Computed values

H_i in the interfacial region of SiO2 on Si(110), 1.3 Å into the amorphous SiO2 from interface 1, bonded to 2 Si at charge +1, bonded to 1 Si at charge -1 / HSE06 (remark: one site in one model; its rebonding leaves an atom further out short of a bond) / net magnetic moment (spin only) in charge state -1: 0.00 μB / shortest interatomic distance from the H atom to a bonded neighbour, Si, charge state -1: 1.515 Å / IAO charge on the hydrogen atom (q = -1): -0.16 e
fluorinated α-Al2O3(0001), with 15.3 F per nm², reaction Al* + 3 F* + 2 CF3COOH(g) → Al vacancy + AlF(CF3COO)2(g) + 2 HF(g) at a top Al atom (originally bonded to 3 O and 3 F), 1.37 nm² cell / RPBE//r2SCAN+rVV10 (remark: r2SCAN+rVV10 missed its lab check on which materials etch) / energy change of the overall reaction per etched atom: 2.67 eV
amorphous In2O3, In atom (bonded to 6 O at 2.10 to 2.28 Å) (the higher in coupling of 2 such), defect-free, quenched sample 7 / r2SCAN with semicore states (remark: such values missed their lab check, which had only other elements; a learned potential made the glass) / quadrupole coupling constant C_Q of ¹¹⁵In: -137 MHz
monoclinic HfO2 (P21/c), In on Hf's site next to Ti on Hf's site, charge 0, spin 1/2, about C1 symmetry, nucleus: Hf with 7 O at 2.04 to 2.21 Å, 2.21 Å from the atom with the most spin / DD-PBE0 on HSE06 geometries (remark: hardly checked against measurements for such a metal; a lower, rearranged state exists; the isotropic part lacks core polarization) / isotropic component of the ¹⁷⁷Hf hyperfine tensor: -14.8 MHz / dipolar ¹⁷⁷Hf hyperfine coupling constant T (A∥ = a_iso + 2T): -0.64 MHz
individual fluorine adatom on the surface of monolayer 1T-HfSe2 / transition-state theory on rev-vdW-DF2 with r2SCAN+rVV10's prefactor (remark: the same calculation in r2SCAN+rVV10 missed its lab check on barriers) / Γ_hop per path in the easiest direction at 25 °C: 0.16 s⁻¹ / Γ_hop per path in the easiest direction at 100 °C: 80 s⁻¹ / Γ_hop per path in the easiest direction at 250 °C: 97000 s⁻¹ / Γ_hop per path in the easiest direction at 400 °C: 5e+06 s⁻¹
beryllium- and silicon-codoped wurtzite AlN, with 8.33% and 8.33% of cation sites occupied, respectively, stress-free, one quasi-random Al40Be4Si4N48 cell, lowest unconstrained path found for polarization reversal in 48 formula units / r2SCAN+rVV10 / volume per cation site (TS): 20.50 Å^3 / c/a ratio in the transition-state geometry: 1.623 / calculated band gap (at the transition state): 4.2 eV
ionizing collision of an electron with a free C2F5CH2OH molecule producing CF3CF2CHOH + H⁺ + 2e, parent molecule: 2,2,3,3,3-pentafluoro-1-propanol / CCSD(T)//ωB97X-D3(BJ) / thermochemical onset at 0 K: 17.66 eV
La2Si2O7 in the amorphous state, reaction Si-O + H2 → Si-H + H-O of one molecule with one Si-O bond, at one 1.63 Å bond picked for a low transition state, with the attacked Si bonded to 4 O, and the leaving O to 1 Si and 2 La at angles of 99° and 124° to the bond, before the molecule comes / r2SCAN+rVV10 (remark: a learned potential made the glass) / Bader atomic charge Q of the attacked silicon centre: 3.20 e / partial charge (Bader) on the leaving O: -1.52 e
the Σ3 (110)/(114)[1-10] asymmetric tilt grain boundary in rock-salt HfN / PBEsol + Landauer transport (remark: the same calculation in r2SCAN missed its lab check on pure metals' clean boundaries; may include another fault beside the boundary; a lower structure may exist) / RA product: 1.64 fΩ m² / mean electron reflectance with the (110) grain as the incident side: 65.9 % / mean electron reflectance with the (114) grain as the incident side: 64.4 % / area-normalized Landauer conductance: 0.3963 ×10¹⁵ S/m²
reaction SiH3CH3* → SiH2CH3* + H* on Si-terminated IrSi(011) (axes b < a < c) precovered with 8.9 CH3 per nm², 1.57 nm² cell / r2SCAN+rVV10//rev-vdW-DF2 (remark: not checked against measurements; the layer rearranges into a lower form than its reference; the layer has a lower arrangement that the search missed) / ΔE of reaction with adsorbates at infinite separation: -1.30 eV
a-InZnO (In:Zn = 2:1), O atom (bonded to 3 In and 1 Zn; 2.81 Å from the defect) at interstitial H (charge -1; as a hydroxyl; nearest metals Zn at 2.4 Å, In at 2.5 Å, Zn at 2.8 Å, Zn at 2.8 Å and Zn at 2.9 Å) / r2SCAN (remark: such values missed their lab check; a learned potential made the glass; it may ionize in a larger cell; metals trap two of the electrons, and in HSE06 such forms are almost never as stable as charge +1; includes a lasting rearrangement of the glass; the sign means little, as η is near 1) / ¹⁷O C_Q: 1.78 MHz / electric field gradient asymmetry parameter: 0.98
amorphous In-Zn oxide (In:Zn = 5:1), In atom (with a share of the trapped electrons; neighbours O at 2.11, 2.16, 2.34 and 2.53 Å; nearest metal In at 3.01 Å; 1.76 Å from the defect) at an O vacancy (charge 0; the missing O was bonded to 3 In; nearest metals In at 1.8 Å, In at 1.9 Å, In at 2.4 Å, Zn at 3.0 Å and In at 3.8 Å) / LAK ΔSCF on r2SCAN geometries (remark: not checked against measurements; a learned potential made the glass) / XPS chemical shift ΔEb of the In 3d level relative to its mean in the defect-free film: -0.39 eV